Calculated properties

Q: What does HSE06-D3(BJ)//r²SCAN+rVV10 give for (2,4-dimethylpentadienyl)(ethylcyclopentadienyl)ruthenium adsorbed on Si(100) (2×1) reconstructed surface with every dimer atom capped by one H (1.18 nm² cell) (remark: not checked against measurements; crowded by its periodic images)?
A: The molecular adsorption energy (negative if bound) is -0.79 eV.

Task: estimate the ωB97X-D3(BJ) result for the transition state of the gas-phase protolysis Ir(MeCp)(chd) + CH3OH → Ir(CH3O)(chd) + MeCpH (singlet path; MeCpH: 1-methylcyclopentadiene, chd: 1,3-cyclohexadiene).
Answer: Ir···C separation in the bond undergoing cleavage 2.31 angstrom, Mayer bond index of the breaking Ir···C bond 0.93, H···O separation in the bond undergoing cleavage 1.21 angstrom, Mayer bond index of the breaking H···O bond 0.42, forming Ir–O bond length 2.04 angstrom and Ir–O Mayer bond order (forming bond) 0.47

Q: What does PBEsol on rescaled r²SCAN geometries give for a free-standing 0.96 nm diameter [111] nanowire of RuAl [Pm-3m] (28 atoms per repeat, as Al14Ru14, 300 K, current along the wire) (remark: not checked against measurements; functionals differ widely on its moments)?
A: The ballistic conductance at -0.2 eV relative to the Fermi level is 5.84 G₀, the ballistic conductance at -0.1 eV relative to the Fermi level is 6.09 G₀, the ballistic conductance at +0.1 eV relative to the Fermi level is 5.59 G₀ and the ballistic conductance at +0.2 eV relative to the Fermi level is 3.91 G₀.

Task: estimate the r2SCAN meta-GGA result for Si on La's site next to interstitial O in hexagonal La2O3 [P-3m1] (in its lowest form at each charge) (remark: not checked against measurements).
Answer: relaxation volume for q = +2, E_F at the VBM 8.2 Å³ and charge-state +2 relaxation volume, Fermi level pinned to the conduction band edge 8.8 Å³

Task: estimate the r²SCAN on r²SCAN+rVV10 geometries result for an Al atom (bonded to 2 C and Cl) of gaseous chlorodimethylaluminium (AlMe2Cl) (isolated molecule).
Answer: atoms-in-molecules (AIM) charge on Al in the ground state 2.26 e and Q_Bader of Al (final state, incl. core-hole charge) 2.31 e

Task: estimate the optB88-vdW//rev-vdW-DF2 result for the reaction Mo(C6H6)2* → Mo(cyclo[CCHCHCHCHCH])(C6H6)* + H* on Si-terminated tetragonal MoSi2(112) (remark: the same calculation in rev-vdW-DF2 missed its lab check; the barrier may be too low, as DFT didn't follow the whole path; no saddle, as the path falls straight to the products).
Answer: energy of the highest point on the proposed path relative to the adsorbed reactant 0.52 eV and highest energy on the proposed pathway, relative to the vapor-phase reactant -0.65 eV

Q: What does DD-PBE0 on HSE06 geometries give for the vacancy-vacancy pair (V_O–V_Si) in α-quartz silicon dioxide (charge -1, spin 1/2, about C1 symmetry, nucleus: O with 2 Si at 1.60 to 1.65 Å, 5.05 Å from the atom with the most spin)?
A: The isotropic ¹⁷O hyperfine constant A_iso is -11.5 MHz, the b(¹⁷O) in A∥ = a + 2b is -2.99 MHz, the ¹⁷O C_Q is -6.10 MHz and the spin density integrated over the atom's Voronoi cell is 0.015 electrons.

Q: What does DFT (PBEsol) give for polar orthorhombic (Pca21) Hf0.5Zr0.5O2 with Sc on 6.25% of the cation sites, compensating vacancies on 1.56% of the O sites and uncompensated vacancies on 3.12% of the O sites (stress-free, one quasi-random Hf15Zr15Sc2O61 cell, uniform polarization reversal with oxygen crossing the cation planes, through Pbcm) (remark: not checked against measurements)?
A: The energy barrier for polarization reversal is 144.9 meV per formula unit, the E_reversed − E_initial (dopants fixed in place) is 14.9 meV per formula unit and the spontaneous polarization P_s (half the switched charge along c) is 66.1 μC/cm2.

Task: estimate the HSE06 ΔSCF on r²SCAN+rVV10 geometries result for an O atom (bonded to C; one of 5 alike) of intact adsorbed Mo(CO)6 on hydroxylated (-111) face of monoclinic-phase ZrO2 bearing 4.5 bridging OH groups per square nanometer (coverage 0.75 per nm²) (remark: its lab check passed, but had no case like this).
Answer: BE(O 1s) relative to E_vac of the surface prior to adsorption (single-line experimental calibration) 539.27 eV and oxygen 1s core-electron binding energy shift (ΔCEBE) from the same level in the substrate 4.63 eV

Task: estimate the r2SCAN meta-GGA result for an O atom (bonded to 3 In and 1 Ga; 3.30 Å from the defect) at an O vacancy (charge +2; the missing O was bonded to 3 In; nearest metals In at 2.3 Å, In at 2.4 Å, In at 2.5 Å, In at 2.8 Å and Ga at 3.7 Å) in amorphous InGaO_x (In/Ga = 3/1) (remark: such values missed their lab check; a learned potential made the glass).
Answer: NQCC C_Q for ¹⁷O -2.01 MHz and η_Q 0.65

Q: What does HSE06 hybrid DFT give for La on Hf's site in monoclinic HfO2 [P21/c] (with the pure elements as reservoirs) (remark: a hybrid suits this metal reservoir poorly; not checked against measurements)?
A: The formation energy with the Fermi level at midgap is 2.36 eV, the favoured charge state with the Fermi energy at the middle of the band gap is -1 e, the defect formation energy at the valence band maximum (q = +1) is 3.42 eV and the defect formation energy at the valence band maximum (q = -1) is 5.20 eV.

Task: estimate the PBE0-D3(BJ)/SMD//B3LYP-D4 with 12 explicit outer waters result for the aqueous half-reaction [MnO4]⁻ + H⁺ + e⁻ ⇌ [MnO3(OH)]⁻ (remark: the method's mean absolute error on like measurements is 0.19 V; a relaxation didn't converge).
Answer: standard electrode potential relative to the standard hydrogen electrode (SHE) 1.54 V

Task: estimate the B3LYP-D4/C-PCM result for the second intermediate in the aqueous cleavage of the Si-N bond of Si(NH2)3-NHSi(OH)3 (a cluster model of silicon nitride) by H3PO4 (3 further explicit waters, etchant at 1 mol/L, associative path; at this point: adduct).
Answer: distance between the central Si and the leaving N 1.988 angstrom, length of the new Si-O bond 1.629 angstrom and entering group–reaction centre–leaving group bond angle 89 deg

Q: What does rev-vdW-DF2//r²SCAN+rVV10 give for the reaction O-H* + ZrCp(NMe2)3 → O-Zr(C5H5)(NMe2)2* + HNMe2 (first ligand exchange) on OH-terminated amorphous Ta2O5 (4.7 OH/nm²) (1.27 nm² cell) (remark: r2SCAN+rVV10 missed its lab check on barriers; no saddle was found; one patch of a glass that a learned potential made; the barrier from the intact adsorbed state is unknown)?
A: The maximum uphill energy along the full pathway through desorption, from any state to any later one is 0.85 eV.

Task: estimate the r²SCAN+rVV10 result for (Al,Ce):ZrO2, tetragonal P42/nmc, 6.25% Al plus 3.12% Ce cation-site substitution with compensating vacancies on 1.56% of O sites (stress-free, one quasi-random Zr29Al2CeO63 cell) (remark: not checked against measurements; the tetragonal cell is distorted, and is tetragonal only on average).
Answer: direction-averaged optical permittivity 5.00

Q: What does r²SCAN+rVV10 give for cyclohexene adsorbed on hydroxylated α-Al2O3(0001), with 15.3 bridging OH per nm² (coverage 0.73 per nm², intact) (remark: not checked against measurements)?
A: The energy of adsorption, negative when adsorption is favorable is -0.58 eV.